First-principles data

Crystal & Space group & Case & observed & Functional & Remark & Result \\
\hline
HfO2 & Pca21 & - & - & PBE & - & orientationally averaged effective hole mass (harmonic average) 1.918 m₀ \\
Pt$_4$PbBi$_2$Sb & Pmm2, No. 25 & +3% biaxial strain in the (001) plane & - & SevenNet-l3i5 (machine-learned potential) & - & energy difference ΔE with respect to the unstrained lattice 14.17 meV/atom; mean in-plane stress σ$_∥$ (positive = tensile) 3.148 GPa \\
In$_2$AuSb$_3$ & Imm2, No. 44 & - & - & PBEsol & - & enthalpy of formation 0.05 eV/atom \\
LiMg14Ti & Amm2 & - & - & PBE & - & mean density of states in a window of roughly ±0.4 eV centred on E$_F$ 0.564 states/eV per atom; spin polarization near the Fermi level 4.24 %; highest spin magnetic moment among all atomic sites 0.693 μB \\
wurtzite InAs & - & - & InAs (F-43m): shear modulus 28 GPa, Young's modulus 74 GPa & PET-OMAD-S (machine-learned potential) & - & Voigt–Reuss–Hill shear modulus 24.30 GPa; modulus of elasticity (Hill average) 63.13 GPa; C$_{11}$ 86.46 GPa; C$_{12}$ 39.99 GPa; C$_{13}$ 29.87 GPa; C$_{33}$ 98.68 GPa \\
WMo2ReS8 & P3m1 & +2.25% biaxial strain parallel to (0001) & - & PBE+D3(BJ) & - & net magnetization 0.04 μB/atom \\
W$_2$IrNi & Pmmm, No. 47 & - & - & r²SCAN & - & enthalpy of formation -0.09 eV/atom \\
GeSi5N8 & Pm & - & - & SCAN & doubtful: it includes the strain energy of another functional's geometry & enthalpy of formation -1.14 eV/atom \\
ordered Cd$_{0.5}$Zn$_{0.5}$O & P3m1, No. 156 & - & - & PBEsol & - & mean atomic volume 13.9 Å³/atom \\
TaV$_6$Sn$_6$ & P6/mmm, No. 191 & - & - & PBE & - & highest spin magnetic moment among all atomic sites 0.000 μB \\
CoAuGa2Al2 & R-3m & - & - & MACE-MPA-0 (machine-learned potential) & - & bulk modulus 92 GPa \\
ordered LiTa$_{0.5}$Nb$_{0.5}$O$_3$ & R-3, No. 148 & - & - & PET-MAD-S 1.6 (machine-learned potential) & - & mean atomic volume 10.6 Å³/atom \\